{"compound": "Ce(H3SiO4)(H2O)7³⁺ (aq)", "system": "square antiprismatic, singlet, ligand bound by 1 O, protonated at O ×3; ligand, in any protonation state: silicate", "method": "B3LYP-D4/C-PCM with 12 explicit outer waters", "mean bond length from Ce to the ligand's O [Å]": 2.096, "mean bond length from Ce to water [Å]": 2.469, "number of hydrogen bonds donated to the outer waters": 13, "number of hydrogen bonds accepted from the outer waters": 3}